Computed values

isolated neutral Na–Mn diatomic system, lowest electronic state found, unrestricted calculation by scalar-relativistic Hartree-Fock (remark: unlike r2SCAN's) => difference between the numbers of majority- and minority-spin electrons at 1.8 Å 6, difference between the numbers of majority- and minority-spin electrons at 2 Å 6, difference between the numbers of majority- and minority-spin electrons at 2.2 Å 6, difference between the numbers of majority- and minority-spin electrons at 2.4 Å 6
4H-SiC, Ir interstitial (Ir_{i}), overall spin moment 0 μB when the defect charge is +3, 1 μB when it is +2 by HISS + one-dimensional multiphonon theory with HSE06 coupling (remark: one charge is never the lowest (negative U); the repulsion is overstated; such values missed their lab check badly, and real capture can be far faster) => hole capture cross-section σ_p at 300 K via direct multiphonon emission, defect charge q = +2 before capture 2.3e-23 cm²
bare Mo(110) slab, surface Mo atom (bonded to H and 10 Mo, and to C of the adsorbate; level with the adsorbate-free surface's top heavy atom) beside reacted SiMe3(NMe2) (split into C4H12NSi (on Mo) and CH3 (on Mo)), θ = 0.89 nm⁻² by PBEsol ΔSCF on r2SCAN+rVV10 geometries (remark: its lab check passed, but had no case like this; other products may be lower) => E_B(Mo 3d5/2) (E_F = 0, calibrated to one experimental line) 227.76 eV, Mo 3d5/2 core-level shift with respect to the substrate line -0.14 eV
rutile TiO2 with 4 La for Ti and 2 O vacancies in 8 formula units, lowest arrangement found, stress-free, space group Cc, the ideal rutile cell's axes a ≤ b by GGA-PBEsol (remark: not checked against measurements; the rutile cell is probably only metastable; the rutile cell is partly reconstructed; undoped rutile TiO2 comes out much too soft; includes local shifts around the defects) => mean Ti polar displacement ⟨u_a⟩ 0.008 Å, mean Ti polar displacement along the b axis 0.008 Å, average polar displacement of Ti along c 0.159 Å, ionic polarization calculated from formal charges 28.7 μC cm⁻²